First-principles data

| compound | symmetry | method | plasma frequency [eV] | rms Fermi velocity [×10⁵ m/s] | resistivity times mean free path [×10⁻¹⁶ Ω m²] | lowest plasma frequency [eV] | highest plasma frequency [eV] | resistivity times mean free path along best axis [×10⁻¹⁶ Ω m²] |
|---|---|---|---|---|---|---|---|---|
| orthorhombic zirconium titanium arsenide Zr₃TiAs₂ | Immm, #71 | r²SCAN | 2.41 | 3.35 | 32.3 | 1.97 | 2.71 | 25.0 |
| CsCu4S3 | P4/mmm | r²SCAN | 2.01 | 2.41 | 30.9 | 0.58 | 2.42 | 21.5 |
| orthorhombic La-Ag-Sn compound LaAgSn₂ | Cmcm, #63 | r²SCAN | 3.37 | 5.45 | 25.1 | 3.28 | 3.45 | 23.6 |
| monoclinic La-Ru-Ag compound La₆Ru₃Ag | P2₁/m, #11 | r²SCAN | 1.89 | 2.48 | 36.9 | 1.75 | 2.13 | 29.3 |
| Ti6VMn2 | C2/m | r²SCAN | 2.72 | 2.12 | 15.3 | 1.35 | 4.23 | 6.56 |
| Fe6Ni5Rh | Cmmm | r²SCAN | 6.07 | 4.83 | 7.72 | 5.72 | 6.31 | 6.95 |
| orthorhombic calcium zinc silicide Ca₂ZnSi₃ | Imm2, #44 | r²SCAN | 4.36 | 6.68 | 18.5 | 3.65 | 5.29 | 13.0 |
| V9Ir | C2/m | r²SCAN | 4.73 | 3.15 | 7.76 | 4.43 | 5.15 | 7.01 |
| orthorhombic lanthanum gold telluride La₂AuTe | Cmcm, #63 | r2SCAN+rVV10 | 2.67 | 3.32 | 24.3 | 2.02 | 2.97 | 20.1 |
| orthorhombic Mg-Pt-Sn compound Mg₆PtSn₂ | Immm, #71 | r²SCAN | 3.97 | 5.90 | 20.1 | 3.78 | 4.09 | 18.9 |
| Zr3RhIrAuZn3 | P-6 | r²SCAN | 2.89 | 3.38 | 22.5 | 2.48 | 3.57 | 15.9 |
| orthorhombic Cr-Ni-Rh compound Cr₆NiRh₅ | Immm, #71 | r²SCAN | 4.12 | 2.83 | 9.01 | 3.86 | 4.27 | 8.13 |